Calculated properties

r²SCAN+rVV10 gives HF adsorbed on fluorinated hexagonal La2O3(0001), with 15.0 F per nm² (non-dissociative adsorption, θ = 0.83 nm⁻²) (remark: one of several forms of this termination; the surface is metastable, as it has a lower form) an E_def(surface) of 0.19 eV, an adsorbate preparation energy of 0.07 eV, a ΔE_int of the deformed adsorbate and slab of -0.93 eV, a nonlocal dispersion contribution to the adsorption energy of -0.10 eV, a zero-point energy change upon adsorption (ΔZPE) of 0.08 eV and a highest harmonic vibrational frequency of the adsorbate of 3077 1/cm. r²SCAN+rVV10 gives ZrCp(NMe2)3 adsorbed on bare Ir(111) (non-dissociative adsorption, θ = 0.98 nm⁻²) (remark: at best metastable, as a reacted form is lower in r2SCAN+rVV10) an E_def(surface) of 1.06 eV, an adsorbate preparation energy of 1.67 eV, a ΔE_int of the deformed adsorbate and slab of -6.15 eV and a nonlocal dispersion contribution to the adsorption energy of -1.63 eV. r²SCAN+rVV10 gives H2O adsorbed on Ru(0001), with a full layer of H in fcc hollows (coverage 0.99 per nm², intact) an E_def(surface) of 0.01 eV, an adsorbate preparation energy of 0.00 eV, a ΔE_int of the deformed adsorbate and slab of -0.19 eV, a nonlocal dispersion contribution to the adsorption energy of -0.10 eV, a zero-point energy change upon adsorption (ΔZPE) of 0.03 eV and a highest harmonic vibrational frequency of the adsorbate of 3876 1/cm. r²SCAN+rVV10 gives PCl3 adsorbed on Si(111), with one H on each top Si atom (coverage 0.87 per nm², intact) an E_def(surface) of 0.02 eV, an adsorbate preparation energy of 0.00 eV, a ΔE_int of the deformed adsorbate and slab of -0.35 eV, a nonlocal dispersion contribution to the adsorption energy of -0.26 eV, a zero-point energy change upon adsorption (ΔZPE) of 0.01 eV and a highest harmonic vibrational frequency of the adsorbate of 489 1/cm. r²SCAN+rVV10 gives BuNH2 adsorbed on bare monoclinic WO3(001) (non-dissociative adsorption, θ = 0.92 nm⁻²) an E_def(surface) of 0.32 eV, an adsorbate preparation energy of 0.06 eV, a ΔE_int of the deformed adsorbate and slab of -2.26 eV and a nonlocal dispersion contribution to the adsorption energy of -0.47 eV. r²SCAN+rVV10 predicts that Sn(NMe2)4 adsorbed on bare CoSi2(111), ending in a Si-Co-Si trilayer (non-dissociative adsorption, θ = 0.91 nm⁻²) (remark: partly dissociated, with a bond stretched by over 18%; at best metastable, as a reacted form is lower in r2SCAN+rVV10) has an E_def(surface) of 0.80 eV, an adsorbate preparation energy of 3.91 eV, a ΔE_int of the deformed adsorbate and slab of -8.89 eV and a nonlocal dispersion contribution to the adsorption energy of -1.20 eV. r²SCAN+rVV10 gives AlH3(NMe3) adsorbed on bare Rh(111) (non-dissociative adsorption, θ = 1.01 nm⁻²) (remark: partly dissociated, with a bond stretched by over 18%) an E_def(surface) of 0.33 eV, an adsorbate preparation energy of 1.54 eV, a ΔE_int of the deformed adsorbate and slab of -6.45 eV and a nonlocal dispersion contribution to the adsorption energy of -0.56 eV. r²SCAN+rVV10 gives hydroxylated monoclinic HfO2(-111) (2.3 terminal OH and 2.3 bridging OH per nm²) with adsorbed CF2 (non-dissociative adsorption, θ = 0.76 nm⁻²) (remark: at best metastable, as a reacted form is lower in r2SCAN+rVV10; a bond of the surface opens) an E_def(surface) of 1.40 eV, an adsorbate preparation energy of 0.33 eV, a ΔE_int of the deformed adsorbate and slab of -3.46 eV, a nonlocal dispersion contribution to the adsorption energy of -0.23 eV, a zero-point energy change upon adsorption (ΔZPE) of 0.10 eV and a highest harmonic vibrational frequency of the adsorbate of 1108 1/cm. r²SCAN+rVV10 predicts that TiCl4 on AlN(10-10) with full OH coverage of the top Al atoms and full H coverage of the top N atoms (one per atom) (non-dissociative adsorption, θ = 1.08 nm⁻²) (remark: the surface is metastable, as it has a lower form) has an E_def(surface) of 0.74 eV, an adsorbate preparation energy of 1.51 eV, a ΔE_int of the deformed adsorbate and slab of -3.97 eV, a nonlocal dispersion contribution to the adsorption energy of -0.49 eV, a zero-point energy change upon adsorption (ΔZPE) of 0.02 eV and a highest harmonic vibrational frequency of the adsorbate of 424 1/cm. r²SCAN+rVV10 gives imidazole adsorbed on amorphous SiO2 with 4.1 F per nm² (non-dissociative adsorption, θ = 0.69 nm⁻²) (remark: distant slab atoms move, so it may depend on the cell's size; one small patch, and a learned potential made the glass; the surface is metastable, as it has a lower form) an E_def(surface) of 2.33 eV, an adsorbate preparation energy of 0.07 eV, a ΔE_int of the deformed adsorbate and slab of -3.57 eV and a nonlocal dispersion contribution to the adsorption energy of -0.37 eV. r²SCAN+rVV10 gives atomic oxygen adsorbed on the clean (111) facet of Pt (adsorbate surface density 0.94 × 10¹⁸ m⁻²) (remark: the program warned about an electronic state) an E_def(surface) of 0.26 eV, a ΔE_int of the deformed adsorbate and slab of -4.47 eV, a nonlocal dispersion contribution to the adsorption energy of -0.12 eV, a zero-point energy change upon adsorption (ΔZPE) of 0.08 eV and a highest harmonic vibrational frequency of the adsorbate of 439 1/cm. r²SCAN+rVV10 gives SiH2Cl2 on unpassivated, bare Cu(100) (non-dissociative adsorption, θ = 0.99 nm⁻²) (remark: at best metastable, as a reacted form is lower in r2SCAN+rVV10) an E_def(surface) of 0.11 eV, an adsorbate preparation energy of 2.63 eV, a ΔE_int of the deformed adsorbate and slab of -3.76 eV, a nonlocal dispersion contribution to the adsorption energy of -0.42 eV, a zero-point energy change upon adsorption (ΔZPE) of -0.06 eV and a highest harmonic vibrational frequency of the adsorbate of 1517 1/cm.